First-principles data

compound	symmetry	functional	result
InPtPu	P-62m, hexagonal	r²SCAN	enthalpy of formation -0.92 eV/atom
Cu3Ag2Cl8	P-1, triclinic	r²SCAN	energy offset ΔE to the next same-spin valence band 0.13 eV
TiZrCa2Ge2O10	P-1, triclinic	r²SCAN	4d-projected electron count per Zr site in the occupied bands 1.7; mean energy of the filled zirconium 4d states measured from the valence band edge -2.90 eV; 3d-projected electron count per Ti site in the occupied bands 1.9; mean energy of the filled titanium 3d states measured from the valence band edge -2.78 eV; 4s-projected electron count per Ge site in the occupied bands 0.5; mean energy of the filled germanium 4s states measured from the valence band edge -6.70 eV
AlAu2Ca	Pnma, orthorhombic	r²SCAN	ε′(633 nm) -4.1; imaginary part of the dielectric constant at a wavelength of 633 nm 17
Th2Os2Si2C	C2/m	r²SCAN	V/N 18.2 Å³ per atom
YTb2Li3Se6	C2/m, monoclinic	r²SCAN	enthalpy of formation -1.96 eV/atom
ZnPt2PdMg2Sc2	P-4m2, tetragonal	r²SCAN	ε2^inter(3 eV) 7.9; ε2^inter(5 eV) 8.4
Y4AuGe8	Pmm2	r²SCAN	V/N 21.1 Å³ per atom